Bi₄O₇ (P1̄) | DFT-r2SCAN | 6s-projected electron count per Bi site in the occupied bands 1.6 | normalized first moment of the occupied Bi 6s projected density of states about the VBM -8.42 eV | 6p-projected electron count per Bi site in the occupied bands 1.3 | normalized first moment of the occupied Bi 6p projected density of states about the VBM -3.80 eV | 2p-projected electron count per O site in the occupied bands 5.0 | normalized first moment of the occupied O 2p projected density of states about the VBM -2.54 eV